Simulation summary

Within DFT-PBEsol, the band of the Si-O stretch of O bonded to Hf and Si (mixed with the Si-O stretch of OH bonded to Si; one mode per cell) at the reacting site after the step O-Hf(OMe)3* → O-HfH(OMe)2* + H2C=O (earlier: Hf(OMe)4 monomer binds at O-H and loses OMe as MeOH) on alpha-cristobalite SiO2 (101) surface carrying 4.9 × 10¹⁴ single silanols/cm² (1.6 nm² cell) (remark: another conformer than in r2SCAN+rVV10; the product may have lower forms) is found to have a mean length of the bonds involved in the stretch of 1.621 Å.